Crystal  Symmetry  System  Theory  Result
orthorhombic Zr3SbN  Cmcm  -  DFT (r2SCAN)  B0 150 GPa
tetragonal ThCoBC(001) slab  P4/nmm  -  RPBE  RPBE ΔE_ads(*O) -1.145 eV
orthorhombic HfPtZn(101) slab  Pnma  -  DFT (r2SCAN)  surface formation energy 1.55 J m⁻²
triclinic Bi16O16(SO3)7(SeO3)  P1  (100) facet  DFT (r2SCAN)  surface formation energy 0.47 J m⁻²